Simulation summary

When an orthorhombic lead zirconate titanate 50/50(010) slab (Amm2, no. 38) (4.0 Å film) is calculated with LDA, the VBM depth below vacuum is 5.31 eV.

We ran r²SCAN on a corundum-type indium sesquioxide(0001) slab (R-3c, no. 167) (4.9 Å film) and found that its VBM depth below vacuum is 5.69 eV. Experiment gives In2O3 (Ia-3) an ionisation energy of 8.15 eV.

We ran PBE+D3(BJ) on a 2D sheet of monoclinic hafnium zirconate (C2/m, no. 12) (2 layers) and found that its VBM depth below vacuum is 7.83 eV.

When a sheet of InGaSe2 (P-3m1) (3 layers) is calculated with PBE+D3(BJ) (remark: doubtful), the VBM depth below vacuum is 5.33 eV.

When a trigonal TiAlN2(11-20) slab (P3m1, no. 156) (6.3 Å film) is calculated with LDA, the VBM depth below vacuum is 3.71 eV.

When a sheet of WMoS4 (Pm) (2 layers) is calculated with LDA (remark: doubtful), the VBM depth below vacuum is 5.58 eV.

We ran SCAN on a sheet of WSTe (R3m) (2 layers) (remark: doubtful) and found that its VBM depth below vacuum is 3.19 eV.

When a (100)-oriented slab of yttrium(III) oxide (about 11 Å thick, with Se for the outermost O) is calculated with HSE06@PBE, the VBM depth below vacuum is 5.27 eV.

When the (10-10) surface of NaLi2H3 (P-3m1) (13.1 Å film) is calculated with MS2, the VBM depth below vacuum is 4.39 eV.

When the (110) surface of zinc-blende AlP (F-43m) (9.7 Å film) is calculated with SCAN, the VBM depth below vacuum is 5.98 eV.

When a sheet of CdSn3O4 (Amm2) (1 layer) is calculated with PBE+D3(BJ) (remark: doubtful), the VBM depth below vacuum is 5.10 eV.

When a 2D sheet of lead bromide chloride is calculated with PW91, the VBM depth below vacuum is 7.17 eV.

When the (010) surface of ScCu3In2O6 (C2/m) (9.8 Å film) is calculated with PBE+U, the VBM depth below vacuum is 4.49 eV.

We ran GGA-PBEsol on a trigonal InAlN2(11-20) slab (P3m1, no. 156) (5.0 Å film) and found that its VBM depth below vacuum is 5.21 eV.

We ran HSE06@PBE on the (110) surface of SiSe2 (I-42d) (10.6 Å film) and found that its VBM depth below vacuum is 6.83 eV.

When a (100)-oriented slab of gallia (about 12 Å thick, with In for the outermost Ga) is calculated with RPBE, the VBM depth below vacuum is 6.71 eV.

We ran GGA-PBEsol on an orthorhombic SrCaH4(100) slab (Pmn21, no. 31) (9.3 Å film) and found that its VBM depth below vacuum is 4.33 eV.

When a 2D sheet of monoclinic WMoO6 (Pm, no. 6) (2 layers) is calculated with HSE06@PBE (remark: doubtful), the VBM depth below vacuum is 8.76 eV.

When the (110) surface of SnS2 (I-42d) (9.7 Å film) is calculated with GGA-PBEsol, the VBM depth below vacuum is 6.46 eV. In experiments on SnS2 (P-3m1), the ionisation energy is 6.54 eV.

We ran GGA-PBEsol on the (100) surface of AlTaO4 (C2/m) (11.6 Å film) and found that its VBM depth below vacuum is 7.68 eV.

We ran GGA-PBEsol on a rhombohedral In3GaAlSb5(11-20) slab (R3m, no. 160) (4.5 Å film) and found that its VBM depth below vacuum is 4.89 eV.

When a sheet of beta-V2O5 (P21/m) (1 layer) is calculated with PBE+D3(BJ), the VBM depth below vacuum is 8.79 eV.

When a trigonal In3P2Sb(11-20) slab (P3m1, no. 156) (6.5 Å film) is calculated with GGA-PBEsol, the VBM depth below vacuum is 5.01 eV.

When a 2D sheet of diarsenic trisulfide is calculated with r²SCAN, the VBM depth below vacuum is 6.24 eV.